Ag2In2TeS3 (space group C2) by HSE06 with spin-orbit coupling where it matters, at 300 K → density of states effective mass of holes calculated with the HSE06 hybrid functional 0.68 m0
BaCaGe (space group Pnma) by HSE06 with spin-orbit coupling where it matters, at 300 K → density of states effective mass of holes calculated with the HSE06 hybrid functional 2.75 m0
TiSn2O4 (space group P42/mbc) by HSE06 with spin-orbit coupling where it matters, at 300 K → density of states effective mass of holes calculated with the HSE06 hybrid functional 3.03 m0
Li4VO4F (space group Cc) by HSE06 with spin-orbit coupling where it matters, at 300 K → density of states effective mass of holes calculated with the HSE06 hybrid functional 8.36 m0, density of states effective mass for electrons m_de with the HSE06 hybrid functional 13.15 m0
Dy2GeI2 (space group R-3m) by HSE06 (remark: without spin-orbit coupling) → density of states effective mass of holes calculated with the HSE06 hybrid functional 1.44 m0, valence-band N_v*K* at the HSE06 level 2.8, minimum effective mass of holes over all directions at the HSE06 level 0.51 m0, HSE06 hole effective mass along the heaviest direction 3.88 m0, minimum vertical separation between the two highest valence bands near the VBM (HSE06) 0.00 eV, assured HSE06 complexity factor for holes 2.8
CTGS (Ca3Ga3TaSi2O14), carriers: holes by HSE06 with spin-orbit coupling where it matters, at 300 K → density of states effective mass of holes calculated with the HSE06 hybrid functional 11.75 m0
SrAs2S4 (space group P1) by HSE06 with spin-orbit coupling where it matters, at 300 K → density of states effective mass of holes calculated with the HSE06 hybrid functional 2.39 m0, density of states effective mass for electrons m_de with the HSE06 hybrid functional 0.87 m0
rhombohedral LaWN3, carriers: holes by HSE06 with spin-orbit coupling where it matters, at 300 K → density of states effective mass of holes calculated with the HSE06 hybrid functional 3.06 m0
smithite (AgAsS2) (space group C2/c) by HSE06 with spin-orbit coupling where it matters, at 300 K → density of states effective mass of holes calculated with the HSE06 hybrid functional 2.09 m0